Computed values

Q: What does mBEEF give for ScAl2CNO [R-3m] (+3% uniaxial strain along [11-20])?
A: The calculated band gap is 0.55 eV.

Task: estimate the MN12-SX result for AlB2-type HfB2 [P6/mmm, #191] (uniaxial strain ε = +3% along [11-20]).
Answer: calculated band gap 0.00 eV
Measurements on unstrained HfB2 (P6/mmm) find a band gap of 0 eV (a metal, no gap).